ruthenium aluminide (Pm-3m), Pt substituting for Al at the (112) antiphase boundary, shift vector 1/2[11-1], laterally offset from the ideal fault structure; r²SCAN; net atomic charge of Pt from Bader analysis, site nearest the fault plane: -1.50 e; dNN(Pt), site closest to fault plane: 2.518 Å; Q_Bader(Pt), far from the fault: -0.66 e; Pt nearest-neighbour distance far from the fault plane: 2.607 Å; relaxation volume at a bulk-like site far from the fault plane: 3.5 Å3
clean (111) surface of copper, surface Cu atom (bonded to 9 Cu, and to C and Cr of the adsorbate; level with the adsorbate-free surface's top heavy atom; one of 2 alike) beside reacted Cr(CO)6 (split into C5CrO5 (on Cu) and CO (on Cu)), coverage 1.14 × 10¹⁴ cm⁻²; RPBE ΔSCF on r2SCAN+rVV10 geometries (remark: its lab check passed, but had no case like this; other products may be lower); EB(Cu 2p3/2) (EF = 0, calibrated to one experimental line): 932.77 eV; binding energy offset of the copper 2p3/2 photoemission peak from the substrate's own peak: -0.04 eV
CH3NC(CH3)O adsorbed on Ni(111); r2SCAN+rVV10//rev-vdW-DF2 (remark: the same calculation in rev-vdW-DF2 missed its lab check); formation energy relative to CH4(g), NH3(g), H2O(g) and H2(g): 2.40 eV
Br⁻ production by DEA to gas-phase IrCl2Br with IrCl2 as the neutral fragment; ωB97M-V//ωB97X-D3(BJ) (remark: not checked against measurements); thermochemical onset at 0 K: -1.42 eV
HfBr4 adsorbed on the bare (0001) facet of Ru, molecularly adsorbed at 0.99 per nm²; r2SCAN+rVV10; d_min(Hf_ads-Ru_surf): 2.53 Å; d_min(Br_ads-Ru_surf): 2.66 Å; maximum change in Br–Hf bond length upon adsorption: 0.383 Å
CH3NCH2 adsorbed on Sc/Si-terminated ScSi(010) (axes c < a < b); optB88-vdW//rev-vdW-DF2 (remark: the same calculation in rev-vdW-DF2 missed its lab check; the program warned about an electronic state); adsorbate binding energy (negative = attractive): -1.81 eV; formation energy taking CH4(g), NH3(g) and H2(g) as reference states: 1.24 eV
gaseous Ni(NH3), name: amminenickel; ωB97M-V//ωB97X-D3(BJ) (remark: not checked against measurements; an electronic state is unsure); vertical detachment energy (VDE) of the anion as a loosely bound fragment complex: 1.15 eV
amorphous Al2O3 with a surface OH density of 7.2 nm⁻², band of the Al-O stretch of OH bonded to Al (mixed with the motion of the slab's own bonds; one mode per cell) at the reacting site before the step O-H* + SiMe3(NMe2) → O-SiMe3* + HNMe2, 1.1 nm² surface cell; GGA-PBEsol (remark: such values missed their lab check in r2SCAN+rVV10; one small patch, and a learned potential made the glass); harmonic frequency: 798 1/cm
a-SiO2 (4.1 OH/nm²), C atom (in a molecule with no bond to the surface; bonded to 3 H and C) of intact adsorbed MeCHO, coverage 0.69 × 10¹⁴ cm⁻²; HSE06 ΔSCF on r2SCAN+rVV10 geometries (remark: its lab check passed, but had no case like this; one small patch, and a learned potential made the glass; the surface is metastable, as it has a lower form; at best metastable, as a reacted form is lower); carbon 1s ionisation energy referred to the adsorbate-free surface's vacuum level after calibration against a single measured line: 291.33 eV
cubic indium sesquioxide, potassium substitutional on indium, In site with S6 symmetry, charge state -2; r²SCAN; K displacement from the ideal lattice site: 0.00 Å
GaAl7N8 (Cm), Cr on Ga's site, an ordered alloy; HSE (remark: less sure for a partly filled d or f shell; a charge may not be stable; the host's gap may be too narrow; this method missed its lab check); (2+/1+) double donor level above the valence band: 0.05 eV; (2+/1+) double donor level below the conduction band: 5.18 eV; (1−/2−) double acceptor level above the valence band: 5.04 eV; (1−/2−) double acceptor level below the conduction band: 0.19 eV
exchange reaction TiI4(g) + AlH(CH3)2(g) → TiHI3(g) + Al(CH3)2I(g); collision-limit rate theory on PBE0-D3(BJ)//ωB97X-D3(BJ) (remark: not checked against measurements; no saddle was found, and the real rate may be far lower); log10 of an upper bound on the high-pressure-limit rate coefficient in cm³ molecule⁻¹ s⁻¹ at 100 °C: -10.2; log10 of an upper bound on the high-pressure-limit rate coefficient in cm³ molecule⁻¹ s⁻¹ at 200 °C: -9.8; log10 of an upper bound on the high-pressure-limit rate coefficient in cm³ molecule⁻¹ s⁻¹ at 300 °C: -9.6; log10 of an upper bound on the high-pressure-limit rate coefficient in cm³ molecule⁻¹ s⁻¹ at 400 °C: -9.5
Sc-substituted m-phase HfO2 (P21/c) with a Sc cation fraction of 6.25% and a compensating O-vacancy fraction of 1.56%, +3% biaxial strain relative to the polar phase's (001) plane, lowest-energy orientation for this phase, one Hf30Sc2O63 SQS cell; r2SCAN+rVV10 (remark: not checked against measurements); smallest pseudocubic lattice constant: 5.078 Å; middle pseudocubic lattice parameter: 5.169 Å; length of the longest pseudocubic cell edge: 5.381 Å
a-HfO2 (6.7 OH/nm²), reaction [C6H5S]* + HfCl4 → Cl* + [C6H5S]HfCl3 at a full inhibitor layer of benzenethiol (bound by PhSH + OH* → C6H5S* + H2O; 4.2 per nm²), less one molecule per cell,, surface cell area 1.19 nm²; optB88-vdW//r2SCAN+rVV10 (remark: not checked against measurements; one patch of a glass that a learned potential made); overall reaction energy, separated reactants to separated products: 0.23 eV
polar orthorhombic (Pca21) ZrO2 with La on 12.5% of the cation sites and F on 6.25% of the anion sites, stress-free, one quasi-random Zr28La4O60F4 cell, uniform polarization reversal with oxygen crossing the cation planes, through Pbcm; r²SCAN (remark: not checked against measurements); polarization switching barrier: 140.1 meV per formula unit; energy difference between the reversed and initial states at fixed dopant positions: 15.1 meV per formula unit; half of the polarisation reversal 2P_s along the c-axis: 67.4 μC/cm²
amorphous Si3N4 with 4.3×10¹⁴ cm⁻² NH2 and 4.3×10¹⁴ cm⁻² NH, reaction N-H* + Ru(EtCp)2 → N-Ru(EtCp)* + EtCpH (Ru(EtCp)2 = bis(ethylcyclopentadienyl)ruthenium) at a full inhibitor layer of methanesulfonic acid (bound by MeSO3H + NH2* → CH3SO3* + NH3; 3.4 per nm²), less one molecule per cell,, in-plane cell area 1.16 nm², pressure of the gas 10 Pa; transition-state theory on ωB97M-V//r2SCAN+rVV10 (remark: not checked against measurements; a spectator ligand has slipped on or left its metal; an unconfirmed saddle; its edge-sharing tetrahedra may be unusually reactive; one patch of a glass that a learned potential made; the separated products may be too high; the slab has a lower form; with estimated vibrations); log10(net TOF / s⁻¹) at 150 °C, without competing reactions: -34.2; log10(net TOF / s⁻¹) at 250 °C, without competing reactions: -28.0; log10(net TOF / s⁻¹) at 350 °C, without competing reactions: -23.7
non-crystalline In–Ga–Zn oxide with [In]:[Ga]:[Zn] = 10:1:1, O atom (bonded to 2 In and 1 Zn; 1.60 Å from the defect) at interstitial H (charge +1; as a hydroxyl; nearest metals Zn at 2.2 Å, In at 2.6 Å, In at 2.7 Å, In at 2.8 Å and In at 2.9 Å); HSE06 on r2SCAN geometries (remark: such values missed their lab check; a learned potential made the glass); NQCC C_Q for ¹⁷O: 4.26 MHz
substitutional Ti–S vacancy complex, with Ti at the W site, in freestanding monolayer 2H-WS2; HSE (remark: such values missed their lab check); (0/1−) acceptor level above the valence band: 0.87 eV; (0/1−) acceptor level below the conduction band: 1.50 eV; defect level ε(0/-1) with respect to the vacuum level: -5.25 eV; (1−/2−) double acceptor level above the valence band: 1.95 eV; (1−/2−) double acceptor level below the conduction band: 0.41 eV; defect level ε(-1/-2) with respect to the vacuum level: -4.16 eV
zinc-blende AlAs (F-43m), C on As's site next to O on As's site, in its lowest form at each charge; DD-r2SCAN (remark: the pair may not be bound; not checked against measurements); (0/2−) transition level above the valence band: 1.93 eV; pressure coefficient of ε(0/-2) − EV: -11 meV/GPa; ∂(E_CBM − ε(0/-2))/∂P: -8 meV/GPa
an O vacancy near the interface of amorphous SiO2 on amorphous InGaZnO4 (model 2), 0.4 Å into the amorphous SiO2 from interface 1, total charge +1, reaction: H in the O vacancy → the vacancy + H on a nearby anion; r2SCAN + harmonic transition-state theory (remark: one path at one site in one model; may include a change elsewhere in the stack; the products have a lower arrangement; only H's modes are counted; no tunnelling; not checked against measurements); KIE (kH/kD) of the reverse reaction at 125 °C: 4.8; KIE (kH/kD) of the reverse reaction at 400 °C: 2.7
α-titanium, substitutional vanadium impurity; r²SCAN; solute local moment: 1.8 Bohr magnetons; difference in total spin moment between the defective and perfect supercells, M(defect) − M(perfect): 1.4 Bohr magnetons
*CH2CHCHCH2 + *O → *CH2CHCCH2 + *OH on Rh(211); harmonic transition-state theory on RPBE//rev-vdW-DF2; log₁₀(k1/s⁻¹), forward step, per site with θ = 1 for each adsorbed reactant, T = 200 °C: -9.7; log₁₀(k1/s⁻¹), forward step, per site with θ = 1 for each adsorbed reactant, T = 300 °C: -5.9; log₁₀(k1/s⁻¹), forward step, per site with θ = 1 for each adsorbed reactant, T = 400 °C: -3.2; log10 of the reverse rate constant in s⁻¹ at 300 °C, per site at unit coverages: 0.8
a-Ta2O5 (4.7 OH/nm²), reaction O-H* + MoO2Cl2 → O-MoO2Cl* + HCl at a full inhibitor layer of aniline (bound by aniline + OH* → C6H6N* + H2O; 3.9 per nm²), less one molecule per cell,, surface cell area 1.27 nm²; r2SCAN+rVV10 (remark: one patch of a glass that a learned potential made; the slab has a lower form); QTAIM charge of the reacting O atom at the transition state: -1.20 e; QTAIM charge of the reacting H atom at the transition state: 0.48 e; QTAIM charge of the reacting Mo atom at the transition state: 2.55 e; QTAIM charge of the reacting Cl atom at the transition state: -0.50 e
the reaction cyclo[CH(SiCl2)CHCHCHCH]* → (Cp)* + SiCl2* on Si-terminated CoSi2(111); harmonic transition-state theory on optB88-vdW//rev-vdW-DF2 (remark: the same calculation in rev-vdW-DF2 missed its lab check on barriers); log10 of the rate constant of the forward reaction in s⁻¹ at 200 °C: 8.5; log10 of the rate constant of the forward reaction in s⁻¹ at 300 °C: 9.4; log10 of the rate constant of the forward reaction in s⁻¹ at 400 °C: 10.1; log10 of the reverse rate constant in s⁻¹ at 300 °C, per site at unit coverages: 8.8